DFT results

## Ruddlesden-Popper Sr4Ti3O10, (001) film at -0.5% biaxial strain, space group Cmce
DFT-LDA results
remark: not checked against measurements
strain energy E$_{strain}$ relative to the zero-stress cell: 10.2 meV per formula unit
mean of the two in-plane principal stresses (tension taken as positive): -1.7 GPa

## Sr$_3$Zr$_2$O$_7$ member of the Ruddlesden-Popper homologous series, (001) film at 0% biaxial strain, space group Cmc21
DFT (PBEsol) results
remark: not checked against measurements
strain energy E$_{strain}$ relative to the zero-stress cell: 0.1 meV per formula unit
mean of the two in-plane principal stresses (tension taken as positive): 0.0 GPa

## TiO$_2$:Mg (rutile, 1 Mg_Ti + 1 V_O in 8 f.u.), lowest-energy configuration found, (001) film under 0% biaxial strain, space group Cm
r²SCAN+rVV10 results
remark: not checked against measurements
strain energy E$_{strain}$ relative to the zero-stress cell: 0.0 meV per formula unit
mean of the two in-plane principal stresses (tension taken as positive): 0.0 GPa

## TiO$_2$:Y (rutile, 2 Y_Ti + 1 V_O in 8 f.u.), most stable configuration found, (110)-oriented film pseudomorphic on MoO$_2$, C2 symmetry
DFT (PBEsol) results
remark: not checked against measurements; the rutile cell is partly reconstructed; functionals give different space groups; for one orientation of the dopants
strain energy E$_{strain}$ relative to the zero-stress cell: 209.6 meV per formula unit
mean of the two in-plane principal stresses (tension taken as positive): -1.5 GPa
in-plane strain imposed via the basal lattice parameter (positive = tensile): 2.06 %
in-plane strain imposed via lattice parameter c (positive = tensile): -11.12 %

## rutile-type TiO$_2$, C2/m phase, (111) film, biaxial strain of -0.5%
DFT-LDA results
remark: not checked against measurements
strain energy E$_{strain}$ relative to the zero-stress cell: 1.9 meV per formula unit
mean of the two in-plane principal stresses (tension taken as positive): -2.3 GPa

## rutile-type TiO$_2$, C2/m phase under (111) epitaxial strain to match RhO$_2$
DFT-LDA results
remark: not checked against measurements; its symmetry isn't settled
strain energy E$_{strain}$ relative to the zero-stress cell: 31.4 meV per formula unit
mean of the two in-plane principal stresses (tension taken as positive): -5.4 GPa
in-plane strain imposed via the basal lattice parameter (positive = tensile): -2.71 %
in-plane strain imposed via lattice parameter c (positive = tensile): 4.85 %

## rutile TiO2 with 2 La for Ti and 1 O vacancy in 8 formula units, lowest arrangement found, (101) film clamped to the lattice of SnO2, space group P1
DFT (PBEsol) results
remark: not checked against measurements; the rutile cell is probably only metastable; the rutile cell is partly reconstructed; for one orientation of the dopants
strain energy E$_{strain}$ relative to the zero-stress cell: 54.7 meV per formula unit
mean of the two in-plane principal stresses (tension taken as positive): -5.5 GPa
in-plane strain imposed via the basal lattice parameter (positive = tensile): -5.77 %
in-plane strain imposed via lattice parameter c (positive = tensile): 6.65 %

## rutile-type TiO$_2$, (001)-oriented film strained by 25% of its lattice mismatch with WO$_2$, I-4 phase
DFT (PBEsol) results
remark: not checked against measurements
strain energy E$_{strain}$ relative to the zero-stress cell: 15.6 meV per formula unit
mean of the two in-plane principal stresses (tension taken as positive): 4.7 GPa
biaxial strain (positive = tensile): 1.62 %

## perovskite SrTiO3 with 1 Hf for Ti in 4 formula units, (001) film clamped to the lattice of LaNiO3, space group P4
DFT-LDA results
remark: not checked against measurements; for one orientation of the dopants
strain energy E$_{strain}$ relative to the zero-stress cell: 122.4 meV per formula unit
mean of the two in-plane principal stresses (tension taken as positive): -11.1 GPa
biaxial strain (positive = tensile): -3.69 %

## TiO$_2$:Al (rutile, 2 Al_Ti + 1 V_O in 8 f.u.), most stable configuration found, (101)-oriented film, +1% in-plane biaxial strain, P1 symmetry
DFT-LDA results
remark: not checked against measurements
strain energy E$_{strain}$ relative to the zero-stress cell: 6.4 meV per formula unit
mean of the two in-plane principal stresses (tension taken as positive): 3.3 GPa

## SrTiO$_3$ crystallized in a perovskite lattice, C2/m phase, (111) film, biaxial strain of -3%
DFT-LDA results
remark: not checked against measurements
strain energy E$_{strain}$ relative to the zero-stress cell: 124.8 meV per formula unit
mean of the two in-plane principal stresses (tension taken as positive): -12.2 GPa

## Ruddlesden-Popper Sr2TiO4, (001) film clamped to the lattice of SrRuO3, space group I4/mmm
DFT (PBEsol) results
remark: not checked against measurements
strain energy E$_{strain}$ relative to the zero-stress cell: 8.2 meV per formula unit
mean of the two in-plane principal stresses (tension taken as positive): 1.9 GPa
biaxial strain (positive = tensile): 0.72 %

## SrZrO$_3$ crystallized in a perovskite lattice, P21/m phase, (001) film, biaxial strain of -1%
r²SCAN+rVV10 results
remark: not checked against measurements
strain energy E$_{strain}$ relative to the zero-stress cell: 13.1 meV per formula unit
mean of the two in-plane principal stresses (tension taken as positive): -3.1 GPa

## Zr-alloyed anatase TiO$_2$ with 1 Zr on the Ti sublattice per 8 formula units, P-42m phase, (001) film, biaxial strain of 0%
DFT-LDA results
remark: not checked against measurements
strain energy E$_{strain}$ relative to the zero-stress cell: 0.0 meV per formula unit
mean of the two in-plane principal stresses (tension taken as positive): 0.0 GPa

## TiO$_2$:Al (rutile, 2 Al_Ti + 1 V_O in 16 f.u.), lowest arrangement found, (110) film at 0% biaxial strain, space group Fmm2
DFT-LDA results
remark: not checked against measurements; for one orientation of the dopants
strain energy E$_{strain}$ relative to the zero-stress cell: 0.0 meV per formula unit
mean of the two in-plane principal stresses (tension taken as positive): 0.0 GPa

## rutile-type TiO$_2$, (110) film strained 25% of the way to the lattice of SnO2, space group Ima2
DFT-LDA results
remark: not checked against measurements; its symmetry isn't settled
strain energy E$_{strain}$ relative to the zero-stress cell: 31.0 meV per formula unit
mean of the two in-plane principal stresses (tension taken as positive): 8.1 GPa
in-plane strain imposed via the basal lattice parameter (positive = tensile): 0.95 %
in-plane strain imposed via lattice parameter c (positive = tensile): 2.34 %

## rock-salt-structured MgO with Mg-site Be substitution (1 in 16 f.u.), R3m phase, (111) film, biaxial strain of 0%
DFT-LDA results
remark: not checked against measurements
strain energy E$_{strain}$ relative to the zero-stress cell: 0.0 meV per formula unit
mean of the two in-plane principal stresses (tension taken as positive): 0.0 GPa

## rutile-structured TiO$_2$ with Al-for-Ti and F-for-O substitutions (1 and 1, respectively, per 8-f.u. supercell), most stable configuration found, (101)-oriented film pseudomorphic on SnO$_2$, P1 symmetry
DFT (PBEsol) results
remark: not checked against measurements; for one orientation of the dopants
strain energy E$_{strain}$ relative to the zero-stress cell: 124.7 meV per formula unit
mean of the two in-plane principal stresses (tension taken as positive): 10.5 GPa
in-plane strain imposed via the basal lattice parameter (positive = tensile): 4.07 %
in-plane strain imposed via lattice parameter c (positive = tensile): 9.43 %

## TiO$_2$ (rutile phase, 8-f.u. supercell, 1 Ti replaced with Zr), (101) layer lattice-matched to MoO$_2$ by in-plane strain, P1 symmetry
DFT (PBEsol) results
remark: not checked against measurements; for one orientation of the dopants
strain energy E$_{strain}$ relative to the zero-stress cell: 49.1 meV per formula unit
mean of the two in-plane principal stresses (tension taken as positive): 7.1 GPa
in-plane strain imposed via the basal lattice parameter (positive = tensile): 4.56 %
in-plane strain imposed via lattice parameter c (positive = tensile): -6.96 %

## perovskite SrTiO3 with 4 Ca for Sr in 8 formula units, one quasi-random cell, (001) film at 0% biaxial strain, space group Pm
DFT (PBEsol) results
remark: not checked against measurements; the perovskite cell's tilts and polarity may come from its cation order; for one orientation of the dopants
strain energy E$_{strain}$ relative to the zero-stress cell: 4.6 meV per formula unit

## rutile TiO2 with 1 Al for Ti and 1 interstitial H in 8 formula units, lowest arrangement found, (110) film at +2% biaxial strain, space group P1
DFT (PBEsol) results
remark: not checked against measurements
strain energy E$_{strain}$ relative to the zero-stress cell: 30.1 meV per formula unit
mean of the two in-plane principal stresses (tension taken as positive): 7.2 GPa

## rutile TiO$_2$ with 1 Al_Ti and 1 H_i per 8-f.u. cell, most stable configuration found, (110)-oriented film pseudomorphic on SnO$_2$, P1 symmetry
r²SCAN+rVV10 results
remark: not checked against measurements
strain energy E$_{strain}$ relative to the zero-stress cell: 286.2 meV per formula unit
mean of the two in-plane principal stresses (tension taken as positive): 17.1 GPa
in-plane strain imposed via the basal lattice parameter (positive = tensile): 3.68 %
in-plane strain imposed via lattice parameter c (positive = tensile): 8.79 %

## Sr$_3$Ti$_2$O$_7$ member of the Ruddlesden-Popper homologous series, (001) film at -2% biaxial strain, space group Ccce
DFT-LDA results
remark: not checked against measurements
strain energy E$_{strain}$ relative to the zero-stress cell: 123.6 meV per formula unit
mean of the two in-plane principal stresses (tension taken as positive): -6.1 GPa

## Ba-doped SrTiO$_3$ perovskite (3 Ba replacing Sr per 4 f.u.), lowest arrangement found, (001) film at -2% biaxial strain, space group P4mm
DFT-LDA results
remark: not checked against measurements; for one orientation of the dopants
strain energy E$_{strain}$ relative to the zero-stress cell: 42.1 meV per formula unit
mean of the two in-plane principal stresses (tension taken as positive): -6.3 GPa

## rutile TiO2 with 1 Sn for Ti in 8 formula units, (001) film at 0% biaxial strain, space group C2/m
r²SCAN+rVV10 results
remark: not checked against measurements
strain energy E$_{strain}$ relative to the zero-stress cell: 0.0 meV per formula unit
mean of the two in-plane principal stresses (tension taken as positive): 0.0 GPa